r2SCAN+D3(BJ) predicts that As1 F1 O1 (space group Pnma) has a mean atomic volume of 14.1 Å3/atom.